First-principles data

When LaSi2 (tetragonal, ThSi2 type, I41/amd) is measured, the density is 5 g/cm³. r2SCAN gives LaSi2 (P42/mmc) a mass per unit volume of 4.95 g/cm^3, an energy relative to the most stable decomposition products of 16 meV atom⁻¹, a crystal binding energy relative to isolated atoms of 5.11 eV/atom and a density of states at the Fermi level of 0.48 per eV per atom.